* CaCdHf2O6 in R-3, (0001) surface: learned potential, on a structure that it relaxed and DFT didn't adsorption energy of F by a learned potential, on a structure that it relaxed and DFT didn't 2.38 eV